- amorphous InGaZnO4 of low density (5.24 g/cm³), O atom (bonded to 2 Ga and 1 Zn; 3.77 Å from the defect) at interstitial H (charge -1; as a hydroxyl; nearest metals Ga at 2.4 Å, Zn at 2.5 Å, Ga at 2.6 Å, Zn at 2.6 Å and Zn at 3.0 Å): r2SCAN meta-GGA (remark: such values missed their lab check; a learned potential made the glass; metals trap two of the electrons, and in HSE06 such forms are almost never as stable as charge +1; includes a lasting rearrangement of the glass) quadrupole coupling C_Q of ¹⁷O 5.40 MHz, field-gradient asymmetry η 0.22